Simulation summary

DFT (r2SCAN) predicts that the He interstitial in intermetallic Fe2CoSn3 in Cmmm has a binding energy (BE) of one additional He atom of -0.73 eV, a relaxation volume of one He interstitial of 2.1 Å³ and a change in total magnetization of the cell upon insertion of one He atom of -0.26 Bohr magnetons. DFT (r2SCAN) predicts that the He interstitial in iron boride (Fe5B2) in Cmmm has a binding energy (BE) of one additional He atom of -4.54 eV, a relaxation volume of one He interstitial of 8.1 Å³ and a change in total magnetization of the cell upon insertion of one He atom of 1.05 Bohr magnetons. DFT (r2SCAN) gives interstitial He in Cu4Ge in I4/m a binding energy (BE) of one additional He atom of -3.54 eV, a relaxation volume of one He interstitial of 13.5 Å³ and a change in total magnetization of the cell upon insertion of one He atom of 0.00 Bohr magnetons. DFT (r2SCAN) predicts that interstitial He in ThUCu4Si4 in P4/mmm has a binding energy (BE) of one additional He atom of -2.94 eV, a relaxation volume of one He interstitial of 7.2 Å³ and a change in total magnetization of the cell upon insertion of one He atom of 0.00 Bohr magnetons. DFT (r2SCAN) gives the He interstitial in aluminum germanide (Al5Ge) in Cmmm (remark: with the framework broken) a binding energy (BE) of one additional He atom of -2.89 eV. DFT (r2SCAN) gives the He interstitial in zirconium indium nitride (Zr2InN) in P6_3/mmc a binding energy (BE) of one additional He atom of -2.75 eV, a relaxation volume of one He interstitial of 5.1 Å³ and a change in total magnetization of the cell upon insertion of one He atom of 0.00 Bohr magnetons. DFT (r2SCAN) predicts that the He interstitial in intermetallic Ti2NbSn in Cmcm has a binding energy (BE) of one additional He atom of -3.05 eV, a relaxation volume of one He interstitial of 8.0 Å³ and a change in total magnetization of the cell upon insertion of one He atom of 0.00 Bohr magnetons. DFT (r2SCAN) gives the He interstitial in zirconium tantalum carbide (ZrTa2C) in Cmmm a binding energy (BE) of one additional He atom of -2.59 eV, a relaxation volume of one He interstitial of 3.2 Å³ and a change in total magnetization of the cell upon insertion of one He atom of 0.00 Bohr magnetons. DFT (r2SCAN) predicts that interstitial He in InAlO2 in R-3m has a binding energy (BE) of one additional He atom of -2.53 eV, a relaxation volume of one He interstitial of 6.1 Å³ and a change in total magnetization of the cell upon insertion of one He atom of 0.00 Bohr magnetons. DFT (r2SCAN) gives the He interstitial in Zr6ON in R32 a binding energy (BE) of one additional He atom of -2.36 eV, a relaxation volume of one He interstitial of 5.9 Å³ and a change in total magnetization of the cell upon insertion of one He atom of 0.00 Bohr magnetons. DFT (r2SCAN) predicts that interstitial He in Rh2SnAs in Pmn21 has a binding energy (BE) of one additional He atom of -2.36 eV, a relaxation volume of one He interstitial of 6.5 Å³ and a change in total magnetization of the cell upon insertion of one He atom of 0.00 Bohr magnetons. DFT (r2SCAN) gives the He interstitial in VMgSi2O6 in C2/c a binding energy (BE) of one additional He atom of -0.90 eV and a relaxation volume of one He interstitial of 4.9 Å³.